* CsMnBr3 (P6_3/mmc, no. 194): r2SCAN+U+rVV10 largest local spin moment inside an integration sphere 4.54 Bohr magnetons, energy of the lowest competing magnetic order relative to the lowest altermagnetic order -0.3 meV per magnetic atom [experiment: ordered moment 3.5 μB (CsNiCl3 type, for Mn, 4.5 K)]
* Mg3ZrTi2N6 (C2/m, no. 12): r2SCAN meta-GGA 11 component of the elastic stiffness tensor in Voigt notation 475 GPa, 12 component of the elastic stiffness tensor in Voigt notation 107 GPa, 13 component of the elastic stiffness tensor in Voigt notation 71.6 GPa, 22 component of the elastic stiffness tensor in Voigt notation 469 GPa, 23 component of the elastic stiffness tensor in Voigt notation 70.7 GPa, 33 component of the elastic stiffness tensor in Voigt notation 412 GPa